First-principles data

[r²SCAN+rVV10] freestanding rutile-type SnO2 (P42/mnm) nanosheet with (110) faces and a thickness of 6 cation layers, unpassivated slab, 2×1 in-plane supercell, 1 Ti in place of Sn per 43 Å², dopants in the second cation plane (remark: not checked against measurements): solution energy (taking up rutile TiO2 and giving off rutile SnO2) = 0.263 eV per Ti, doping-induced change in the vacuum level difference (dopant-side surface minus opposite surface) = 0.15 eV
[PBEsol on r²SCAN+rVV10 geometries] m-HfO2 (-111) slab in vacuum (P21/c, 6 cation layers), with 2 H2O taken up on each face, doped with 1 Ti for Hf per 44 Å² cell, dopants in the middle layers (remark: not checked against measurements): doping reaction energy (reactant: rutile TiO2, by-product: monoclinic HfO2) = 0.279 eV per Ti
[LDA on r²SCAN+rVV10 geometries] a free-standing (010) film of 6 cation layers cut from polar orthorhombic (Pca21) ZrO2, polar axis c, 2×1 cell, bare, doped with 1 Ti for Zr per 54 Å² cell, dopants in the second cation layer (remark: not checked against measurements): doping reaction energy (reactant: rutile TiO2, by-product: monoclinic ZrO2) = -0.242 eV per Ti, doping-induced change in the vacuum level difference (dopant-side surface minus opposite surface) = -0.17 eV